DFT results

With transition-state theory on optB88-vdW//r2SCAN+rVV10 (no better than guessing on published processes), we obtain for the initial uptake of HfCl4 after the inhibitor C6H6 (100 Pa; a full layer wherever it stays) on W(110) (clean) vs. a-SiO₂ (4.1 OH nm⁻²) (p_precursor = 10 Pa) (remark: r2SCAN+rVV10 missed its lab check on sticking probabilities; first steps on ideal surfaces, not a film's selectivity; one patch of a glass that a learned potential made; the limits are for a further step that takes 1 s or no time; the slab has a lower form; this approach missed its lab check on selectivity; uptake on W(110) is rough) a lower limit of log10 of the uptake rate on W(110) over that on SiO2 (150 °C) of -13.7, a lower limit of log10 of the uptake rate on W(110) over that on SiO2 (250 °C) of -14.5, a lower limit of log10 of the uptake rate on W(110) over that on SiO2 (350 °C) of -14.9, a upper limit of log10 of the uptake rate on W(110) over that on SiO2 (150 °C) of -1.4, a upper limit of log10 of the uptake rate on W(110) over that on SiO2 (250 °C) of -2.1 and a upper limit of log10 of the uptake rate on W(110) over that on SiO2 (350 °C) of -2.4.